Crystal, Symmetry, Functional, Remark, Mixing energy relative to Hf₂ZrNi₄As₄ and Hf₂ZrPd₄As₄ in the I4̄2m structure [meV per atom]
Hf2ZrNiPd3As4, Cm, B1WC, doubtful: it includes the strain energy of another functional's geometry, 3.507